According to DFT-LDA, Y-doped rutile TiO₂ with 2 Y replacing Ti and 1 O vacancy per 8 formula units ((110) epilayer commensurately strained on IrO₂, most stable atomic arrangement identified, sp. gr. P1) (remark: not checked against measurements; the rutile cell may be better seen as another phase, as it has trigonal-prismatic sites; the rutile cell is partly reconstructed; for one orientation of the dopants; the film keeps a shear from its dopants' order) has an in-plane misfit strain from the basal lattice constant (tensile positive) of -5.45 % and an in-plane misfit strain from the c lattice constant (tensile positive) of 1.28 %.